Calculated properties

SiO2 in C2, -1.5% biaxial strain in the (001) plane by HSE06@PBE => calculated E_gap 7.55 eV; vs observed: unstrained SiO2 (phase not stated): band gap = 9.0 eV (indirect)
ZrTaSe2Te2 in P2/m by GGA-PBEsol => average volume per atom 25.0 Å³/atom
niobium(IV) sulfide in P63/mmc, No. 194 by DFT-LDA => calculated E_gap 0.00 eV; vs observed: band gap = 0 eV (2H, a metal, no gap)
beta-trisilicon tetranitride, relaxed from P63 by MACE-MPA-0 (machine-learned potential) => elastic constant C44 110.6 GPa, total energy with respect to the P63/m structure 0.00 meV atom⁻¹; vs observed: C44 = 108 GPa (β, single crystal)
LiTlBr2 in P4/mmm by WC => calculated minimum direct band gap 1.883 eV
lanthanum zinc hafnium oxide La2ZnHfO6 in Fm-3m, No. 225 by MACE-MPA-0 (machine-learned potential) (remark: without LO-TO splitting) => highest phonon wavenumber at q = 0 (without LO–TO splitting) 806 cm^-1
delafossite-type copper tantalum nitride, (10-10) plane strained biaxially by +1.6% by GGA-PBE (remark: doubtful) => electron effective mass m* 0.39 m0
HfPt2SSe5, 2D slab, uniaxial strain of -2% parallel to the shortest primitive vector by HSE06@PBE (remark: doubtful) => electron affinity χ 4.55 eV